Simulation summary

[PET-OMAD-S (machine-learned potential)] Zr3Si3P8 (P-6): lowest optical-branch frequency at the BZ center (negative for an imaginary mode) = -144.9 cm-1
[PET-OMat-S (machine-learned potential)] In2 P1 Sb1 (R3m) (remark: without LO-TO splitting): top zone-centre optical mode = 289 cm-1
[vdW-DF-cx] GeTiO3 (Pm-3m) (remark: without LO-TO splitting): top zone-centre optical mode = 578 cm-1
[SevenNet-0 (machine-learned potential)] O6 Pb1 Sr2 Ti1 (P4/mmm): volume per atom = 14.0 A^3/atom